Simulation summary

Within r²SCAN, a monoclinic Ba2ZnSi2O7(001) slab in C2/c (outermost layer O, subsurface Ba and SiO) is found to have an O surface-atom displacement along the outward normal, referenced to the slab center of -0.08 Å.
An In-site vacancy (V(In)) in rhombohedral CdIn4As4Se in R3m (under growth conditions most conducive to the defect, on the 3a site at (0, 0, 0.6)) was studied in r²SCAN+rVV10 with HSE06 band edges (remark: further charges may be stable), where its energy of defect formation with the Fermi level at the gap centre equals 2.51 eV.
H in an interstitial position (H(i)) in orthorhombic Lu2ZrO5 in Cmcm was studied in r²SCAN with HSE06 band edges (remark: further charges may be stable), where its (-/+) thermodynamic transition level above the valence band edge equals 3.89 eV and its (-/+) thermodynamic transition level below the conduction band edge equals 1.91 eV.
a tetragonal CaMnSn(101) slab in P4/nmm (outermost layer Sn, subsurface Mn, from the bulk band edges) was studied in r²SCAN, where its CBM depth below vacuum equals 4.11 eV.
Within r²SCAN, orthorhombic BaTi2O5 in Pnma is found to have an energy above the convex hull of 1 meV per atom, a cohesion energy of 6.60 eV per atom and a density ρ of 4.72 g cm⁻³. In experiments on BaTi2O5 (monoclinic, C2), the density is 5.2 g/cm³ (single crystal).
The (110) surface of K2AgBi in Cmcm (ending in K over Bi) was studied in r²SCAN+rVV10, where its surface formation energy equals 0.39 J/m^2.
Within r²SCAN with HSE06 band edges, interstitial O in Ba2Mg(BO3)2 in R-3m (in the growth that favours it most) (remark: further charges may be stable) is found to have a defect formation energy ΔHD,q (q = +2, EF = EV) of 3.22 eV, a defect formation energy ΔHD,q (q = 0, EF = EV) of 2.69 eV, a defect formation energy ΔHD,q (q = -1, EF = EV) of 4.65 eV and a defect formation energy ΔHD,q (q = -2, EF = EV) of 6.93 eV.
an orthorhombic Sr3Fe2O5(011) slab in Immm (outermost layer a half-occupied layer of O, subsurface Fe, O and Sr) was studied in r²SCAN+U, where its surface formation energy equals 0.92 J/m^2.
Within r²SCAN with HSE06 band edges, Ge vacancy in Ca2Ge3O8 in C2/m (site 4h at 0 0.26 0.5, in the growth that favours it most) is found to have a defect formation energy ΔHD,q (q = +2, EF = EV) of 4.11 eV, a defect formation energy ΔHD,q (q = +1, EF = EV) of 4.64 eV, a defect formation energy ΔHD,q (q = 0, EF = EV) of 6.15 eV, a defect formation energy ΔHD,q (q = -1, EF = EV) of 8.03 eV, a defect formation energy ΔHD,q (q = -3, EF = EV) of 12.72 eV and a defect formation energy ΔHD,q (q = -4, EF = EV) of 16.09 eV.
Within r²SCAN+rVV10 with HSE06 band edges, a Li atom occupying a Cd lattice site (Li(Cd)) in rhombohedral CdIn4P4Se in R3m is found to have an acceptor ionization energy (-/0) of 0.06 eV and a (-/0) thermodynamic transition level below the conduction band edge of 1.19 eV.
Within r²SCAN with HSE06 band edges, an Al atom occupying a Be lattice site (Al(Be)) in tetragonal BeCN2 in I-42d (chemical potentials set by the host's decomposition products) is found to have an energy of defect formation with the Fermi level at the gap centre of 1.59 eV.
Within r²SCAN+U+rVV10, the (10-17) facet of molysite (FeCl3) (outermost layer Cl, subsurface Fe) is found to have a surface formation energy of 0.22 J/m^2.
monoclinic Nb2PtSe2S4 in C2/m was studied in r²SCAN+rVV10, where its layer thickness d (between outermost atomic centres) equals 3.64 Å, its basal spacing of the crystal equals 5.96 Å and its shortest interlayer contact equals 3.41 Å.
Within r²SCAN with HSE06 band edges, Cr on Al's site in Sr5CaAl2O8F2 in Fmm2 is found to have a free-to-bound emission linewidth at 300 K (hole capture in charge state 0) of 0.80 eV.
A Li atom occupying a Ca lattice site (Li(Ca)) in orthorhombic CaPdP2O7 in Imma (at the chemical potential limit most favorable to the defect) was studied in r²SCAN with HSE06 band edges, where its defect formation energy ΔHD,q (q = 0, EF = EV) equals 1.14 eV and its defect formation energy ΔHD,q (q = -1, EF = EV) equals 1.28 eV.
a hexagonal antiperovskite LiBa3N(11-20) slab (outermost layer Ba, subsurface LiBaN) was studied in r²SCAN+rVV10, where its workfunction equals 2.67 eV.